{"compound": "orthorhombic CuCoGe2", "space_group": "Pmn21", "system": "-1% biaxial strain parallel to (100)", "method": "PW91", "calculated band gap Eg [eV]": 0.00}
{"compound": "tetragonal AuNb", "space_group": "P4/mmm", "method": "MACE-MPA-0 (machine-learned potential)", "formation enthalpy [eV atom⁻¹]": 0.04}
{"compound": "Mg3Zn5S7Se", "space_group": "P3m1", "method": "PET-OMat-S (machine-learned potential)", "remark": "without LO-TO splitting", "maximum zone-center phonon frequency (no LO-TO splitting) [cm⁻¹]": 383}
{"compound": "orthorhombic Cu4CoIrMoW", "space_group": "Amm2", "system": "+1% biaxial strain parallel to (001)", "method": "DFT-PBEsol", "electronic DOS in a window of about ±0.2 eV centered on the Fermi energy [states/eV per atom]": 0.951, "E_strain [meV/atom]": 2.497, "mean in-plane stress (negative in compression) [GPa]": 3.178}
{"compound": "tetragonal TiSrO3", "space_group": "P4mm", "system": "lattice fixed to that of BaTiO3", "method": "GW (G₀W₀@PBE)", "calculated minimum direct band gap [eV]": 4.089, "expt.": "unstrained TiSrO3 (cubic perovskite, Pm-3m): smallest direct gap 3.75 eV (Γ-Γ)"}
{"compound": "orthorhombic NbWSi2", "space_group": "Immm", "method": "DFT-PBEsol", "formation enthalpy [eV atom⁻¹]": -0.13}
{"compound": "hexagonal InCuAg2", "space_group": "P-6m2", "system": "4 GPa", "method": "DFT (LDA)", "remark": "doubtful", "electronic DOS in a window of about ±0.2 eV centered on the Fermi energy [states/eV per atom]": 0.222}
{"compound": "rhombohedral WVZrC2", "space_group": "R3m", "system": "-1.2% biaxial strain parallel to (0001)", "method": "vdW-DF-cx", "electronic DOS in a window of about ±0.2 eV centered on the Fermi energy [states/eV per atom]": 0.358}